Calculated properties

SrRuO3 (P63/mmc) by r²SCAN → magnetic moment 0.00 μB/atom [observed: SrRuO3 (Pnma): saturation moment per atom 0.32 μB]
orthorhombic Sn2SiO6 (#18) by r2SCAN+rVV10 → magnetic moment 0.00 μB/atom
GdAlO2 (P-3) by r²SCAN (remark: the magnetic order is undecided) → magnetic moment 0.20 μB/atom
monoclinic CrFeLa2O6 (#14) by r2SCAN+U → magnetic moment 0.20 μB/atom
Zr3N (P6322) by r²SCAN → magnetic moment 0.00 μB/atom
orthorhombic SnFeMn (#62) by r²SCAN (remark: the magnetic order is undecided) → magnetic moment 2.01 μB/atom
orthorhombic Ga5CaSi3 (#63) by r²SCAN → magnetic moment 0.00 μB/atom
AlGe3N5 (Pna21) by r²SCAN → magnetic moment 0.00 μB/atom
orthorhombic AuF4 (#43) by r2SCAN+rVV10 → magnetic moment 0.00 μB/atom
orthorhombic IrSn2O6 (#60) by r2SCAN+rVV10 → magnetic moment 0.00 μB/atom
cubic LaScB6H24 (#202) by r2SCANh → magnetic moment 0.00 μB/atom
cubic AlScCa3Sb4 (#218) by r²SCAN → magnetic moment 0.00 μB/atom